Simulation summary

* orthorhombic CH3SiNO (No. 62), +2% biaxial strain parallel to (001): RS-DDH calculated bandgap energy 9.36 eV